| compound | space group | system | theory | remark | result | observed |
|---|---|---|---|---|---|---|
| AlCaLaSi | Amm2 | - | PBEsol | - | bulk elastic modulus 55 GPa | - |
| IrGe | Pnma | (011) surface | r²SCAN | on (011), nearest to Ge and Ir | dissociative adsorption barrier of gas-phase H2O (r2SCAN) 0.10 eV; r2SCAN activation energy for dissociation of adsorbed H2O 0.50 eV; TS energy for H2O bond scission calculated with the r2SCAN meta-GGA 0.1 eV; dissociative chemisorption energy of H2O with fragments on neighbouring sites at the r²SCAN level -0.90 eV | - |
| GdMgAlO4 | Pnma | - | HSE06 | - | computed band-gap energy 5.10 eV | - |
| AsLaN2 | P21/c | (010)-oriented surface | r²SCAN | - | VBM depth below vacuum 3.17 eV | - |
| MgSeO4 | Cmcm | - | HSE06 | - | computed band-gap energy 5.34 eV | - |
| Na7EuGa6AlGe5O24(BH4)2 | P1 | - | r²SCAN | - | ρ 3.34 g cm⁻³; energy above the convex hull of competing phases 107 meV/atom; cohesive energy (E_coh) 4.51 eV/atom | - |
| MgAl2ZrN4 | R-3m | neutral N vacancy, N-rich | r²SCAN | - | formation energy E_f 3.92 eV | - |
| Ni2Te2Ti | Pnma | - | r²SCAN | - | bulk elastic modulus 32 GPa | - |
| BiW2O7 | P2/c | compare: mixture | BEEF-vdW | - | energy of formation ΔEf at the BEEF-vdW level -1.903 eV/atom; σ(ΔEf) over the BEEF-vdW ensemble 0.255 eV/atom; spread in the energy relative to the mixture of competing phases 26 meV/atom; ensemble probability of stability against decomposition into its competing phases 3 % | - |
| NbP | I41md | (001)-oriented surface | r²SCAN | - | E_surf 2.40 J/m² | - |
| Ge | Cmcm | - | r²SCAN+rVV10 | - | average surface energy of the equilibrium crystal shape 1.01 J/m²; percentage of total facet area from the dominant form in the equilibrium morphology 21 %; flatness of the Wulff polyhedron 1.16; crystal elongation from the Wulff construction 1.15; sphericity (Wulff construction) 0.95; energy of formation for a particle 5 nanometres in size 0.308 eV/atom | Ge (Fd-3m): surface energy = 1.06 J/m² ({111} implied) |
| Ni5Mo7O26 | P2 | - | r²SCANh | - | computed minimum direct band gap 3.19 eV; computed Eg^SOC 3.10 eV; ρ 5.14 g cm⁻³; energy above the convex hull of competing phases 47 meV/atom | - |
| ordered CoSe0.5S1.5 | P21 | - | r²SCAN | - | ρ 5.47 g cm⁻³; energy above the convex hull of competing phases 22 meV/atom; cohesive energy (E_coh) 3.88 eV/atom; Fermi-level density of states 0.27 per eV per atom | - |
| Cs4TiO4 | P21/c | - | r²SCAN | - | bulk elastic modulus 28 GPa | - |
| Al3MnScZr | P-3m1 | - | r²SCAN | - | net magnetic moment μ 0.00 μB/atom | - |
| AsBiO4 | P21/m | (101)-oriented surface | r²SCAN+D4 | - | E_surf 0.58 J/m² | - |
| InMg11S8Se4 | P1 | NSP calculation | r²SCANh | - | cell volume per atom 24.2 Å³/atom | - |
| HI2Na3 | Pnma | - | derived from HSE06, and from the study of self-trapping (r²SCAN+rVV10, with the carrier's self-interaction removed), with any spin-orbit correction | - | computed band gap (including any spin-orbit correction) minus the self-trapped hole level depth 2.44 eV | - |
| BaBiK12S25Y13 | P1 | - | HSE06 | - | computed Eg^SOC 1.74 eV | - |
| Zr25Pd3Ge12 | C2 | no spin | r²SCAN | - | cell volume per atom 19.9 Å³/atom | - |
| Br2Cl6I3Sb | P-1 | - | rev-vdW-DF2 | - | E_f -0.46 eV/atom | - |
| CO4Si3 | C2/c | - | r²SCAN | - | net magnetic moment μ 0.00 μB/atom | - |
| Hf2Se6Zr | P-3m1 | - | r²SCAN+D4 | - | net magnetic moment μ 0.00 μB/atom | - |
| Al8CaCsLaMg8N16Sr | I-4 | - | r²SCAN | - | elastic shear modulus 83 GPa; Young modulus 207 GPa | - |
| Ba4BiLiTe3 | Pnma | (102)-oriented surface | r²SCAN+rVV10 | - | VBM depth below vacuum 3.68 eV | - |
| CsF18K5Mg6 | Cmcm | - | r²SCAN+rVV10 | - | cell volume per atom 13.0 Å³/atom | - |
| Co2LaNaO5 | P21/m | - | r²SCAN | - | ρ 5.93 g cm⁻³; energy above the convex hull of competing phases 27 meV/atom; cohesive energy (E_coh) 5.28 eV/atom | - |
| C2Ir2Ti3 | R-3m | (0001)-oriented surface | r²SCAN | - | E_surf 1.29 J/m² | - |
| LuSc3Sb4 | Pm-3m | (100) surface, slab: large | RPBE | - | O adsorption energy (RPBE) -0.53 eV | - |
| B2Cd2F14Fe | P-1 | - | HSEsol | the magnetic order is undecided | maximum local magnetic moment 3.23 μB; μ_0M_s 0.18 T | - |
| half-Heusler RuSbTi | - | - | r²SCAN | - | bulk elastic modulus 153 GPa | - |
| MgCuSn2SiAs5 | P1 | - | r²SCAN | - | cell volume per atom 24.7 Å³/atom | - |